DFT results

the Be + B system (two neutral atoms in free space) (lowest electronic state found, relative to the separate atoms) was studied in scalar-relativistic ωB97M-V (remark: not checked against measurements), where its energy relative to the separated atoms at R = 0.05 Å equals 4340.5 eV, its energy relative to the separated atoms at R = 0.07 Å equals 2808.2 eV, its energy relative to the separated atoms at R = 0.1 Å equals 1721.9 eV, its energy relative to the separated atoms at R = 0.125 Å equals 1246.3 eV, its energy relative to the separated atoms at R = 0.15 Å equals 944.0 eV and its energy relative to the separated atoms at R = 0.2 Å equals 585.2 eV.